According to optB88-vdW, rhombohedral Lu4IrCuZn2 [R-3m] (remark: doubtful) has a DOS within ~0.2 eV of EF of 0.440 states/eV per atom. At the r²SCAN level, hexagonal LaCeCu2Sn2 [P-6m2] shows a magnetic moment per atom of 0.2 μ_B/atom. At the GGA-PBE level, monoclinic YLuTa2O8 [C2] (+1.2% biaxial strain in the (001) plane) (remark: doubtful) shows a me* of 1.45 m_0. According to GGA-PBE, tetragonal Pb3HfTi2O9 [P4/mmm] has a lattice constant a of 4.051 Å, a unit-cell parameter c of 12.02 Å, a ρ of 8.752 g/cc and a mean NN distance of 2.151 Å. According to LAK, LiAuI4 [P21/c] has a me* of 0.56 m_0. At the RPBE level, rhombohedral Li16Ta2N8O [R-3] (+1.5% biaxial strain in the (0001) plane) shows a computed band gap of 3.4 eV. At the PET-OMAD-S (machine-learned potential) level, rhombohedral ordered W0.5Mo0.5 [R-3m] (at 3 GPa) shows an average volume per atom of 16 Å3/atom. At the PBE+D3(BJ) level, HfSSe [C2/m] (at 4.5 GPa) shows a lowest zone-center optical phonon frequency (negative if imaginary) of 60.59 cm⁻¹.